compound & space group & system & theory & remark & ΔE$_{ads}$(CH$_{3}$) at the HSE06-D4 level [eV] \\
\hline
Cu$_{2}$CdSnTe$_{3}$S & Cm & (010)-oriented surface & the study of adsorption in HSE06+D4 (starting from r²SCAN+rVV10's structures) & at this coverage & 1.80 \\
Sc3CuAl3Si2 & P-62m & (10-10) surface & the study of adsorption in HSE06+D4 (starting from r²SCAN's structures) & - & 0.15 \\